formula  space group  case  functional  cubic forces at classical thermal displacements percent of harmonic  four phonon percent of heat carrying phonons scattering  tunnelling percent of conductivity
Ta6S  P-1  at 600 K  r2SCAN  17  6  4
ordered Hg$_{0.25}$Zn$_{0.75}$O  Pmn2$_{1}$  absolute temperature 300 K  r2SCAN  24  20  5